When a free-standing (210) film of 19 cation layers cut from rock salt (Fm-3m) MgO (bare) is calculated with r2SCAN+rVV10 (remark: not checked against measurements), the surface stress along the 4.19 Å cell edge (tensile positive) is 4.90 N/m, the surface stress perpendicular to the 4.19 Å cell edge (tensile positive) is -1.79 N/m and the absolute shear surface stress along the 4.19 Å lattice vector is 0.00 N/m.